Calculated properties

With PBEsol, we obtain for the (100) surface of NaPrTiO4 (P4/nmm) (3.7 Å film) a surface energy of 0.71 J/m2.
With r2SCAN, we obtain for the (101) facet of Zn2Ni3Ti (P4/mmm, #123) (film thickness 10.5 Å) a surface energy of 2.14 J/m2.
Calculations on the (0001) facet of Ga3Cu3Pd (P63/m, #176) (film thickness 6.3 Å) with PBEsol yield a surface energy of 1.14 J/m2.
Calculations on the (010) facet of TaBa2RbO5 (Immm, #71) (film thickness 12.9 Å) with PBEsol yield a surface energy of 0.76 J/m2.